{"compound": "amorphous InGaZnO_x (In/Ga/Zn molar ratio 5/1/6)", "system": "O atom (neighbours In at 2.05 Å (which has 5 O), In at 2.15 Å (5 O), In at 2.31 Å (6 O), In at 2.54 Å (6 O); 2.59 Å from the defect) at an O vacancy (charge +2; the missing O was bonded to 3 In and 1 Zn; nearest metals In at 2.4 Å, In at 2.5 Å, Zn at 2.7 Å, In at 2.9 Å and Zn at 3.1 Å)", "method": "HSE06 ΔSCF on r²SCAN geometries", "remark": "not checked against measurements; a learned potential made the glass; without the cell's charged background, about 0.2 eV higher per unit of positive charge", "oxygen 1s core-level binding energy minus its mean value in the film without defects [eV]": 0.53}
{"compound": "amorphous InGaZnO_x (In/Ga/Zn molar ratio 1/3/2)", "system": "O atom (neighbours Ga at 1.84 Å (which has 4 O), Ga at 1.92 Å (3 O), In at 2.14 Å (5 O); 3.29 Å from the defect) at an O vacancy holding one H (charge -1; as H on metal; the missing O was bonded to 3 Ga; nearest metals Ga at 1.6 Å, Ga at 1.8 Å, Ga at 2.1 Å, Ga at 3.4 Å and Ga at 3.6 Å)", "method": "HSE06 ΔSCF on r²SCAN geometries", "remark": "not checked against measurements; a learned potential made the glass; metals trap two of the electrons, and in HSE06 such forms are almost never as stable as charge +1; without the cell's charged background, about 0.2 eV higher per unit of positive charge", "oxygen 1s core-level binding energy minus its mean value in the film without defects [eV]": -0.26}
{"compound": "amorphous phase of InGaZnO4 (3 K/ps quench)", "system": "O atom (of those within 4 Å) whose 1s level changes most at an O vacancy holding one H (charge +1)", "method": "r²SCAN ΔSCF", "remark": "not checked against measurements; a learned potential made the glass; without the cell's charged background, about 0.2 eV higher per unit of positive charge; some sites include a lasting rearrangement of the glass", "mean shift in O 1s core-electron binding energy (ΔCEBE) across 21 sites, measured from the oxygen average in the defect-free film [eV]": -0.07, "ΔBE(O 1s) relative to the O mean in the defect-free film (min of 21 sites) [eV]": -1.18, "O 1s BE shift vs. the defect-free film's O mean (highest of 21 sites) [eV]": 0.89, "O 1s core-level shift (CLS) from the mean O 1s binding energy of the defect-free film, averaged over the 3 sites with 2 In and 1 Ga nearest neighbours [eV]": -0.25, "O 1s core-level shift (CLS) from the mean O 1s binding energy of the defect-free film, averaged over the 3 sites with 1 In and 2 Ga nearest neighbours [eV]": 0.50}
{"compound": "Ga-Zn-O in the amorphous phase (Ga:Zn at. ratio 1:5)", "system": "O atom (neighbours Ga at 1.84 Å (which has 4 O), Zn at 1.87 Å (3 O), Zn at 1.94 Å (4 O); 2.41 Å from the defect) at an O vacancy (charge +2; the missing O was bonded to 1 Ga and 3 Zn; nearest metals Zn at 2.1 Å, Zn at 2.2 Å, Zn at 2.3 Å, Ga at 2.4 Å and Zn at 3.5 Å)", "method": "r²SCAN ΔSCF", "remark": "not checked against measurements; a learned potential made the glass; includes a lasting rearrangement of the glass; without the cell's charged background, about 0.2 eV higher per unit of positive charge", "oxygen 1s core-level binding energy minus its mean value in the film without defects [eV]": 0.41}